Calculations on Ba2Ga3Al4Ge [P-4m2] (+4.5% biaxial strain in the (001) plane) with HSE06 (remark: doubtful) yield an energy relative to the unstrained cell of 29.12 meV/atom.
With PET-MAD-S 1.6 (machine-learned potential), we obtain for NaTaF6 (sodium hexafluorotantalate) [P42/mcm, tetragonal] (shear strain of +2.25% between the [001] and [110] directions) an energy relative to the unstrained cell of 0.028 meV/atom and a shear stress of 0.025 GPa.
With MEAM (force field), we obtain for Co2Fe2Mn3 [R3m, rhombohedral] (+0.5% isotropic strain within the (0001) plane) an energy relative to the unstrained cell of 0.498 meV/atom and a mean in-plane stress, positive in tension of 1.334 GPa.
Calculations on Cu2La2O5 [Pbam, orthorhombic] (+1.2% isotropic strain within the (001) plane) with MACE-MPA-0 (machine-learned potential) yield an energy relative to the unstrained cell of 2.161 meV/atom and a mean in-plane stress, positive in tension of 2.237 GPa.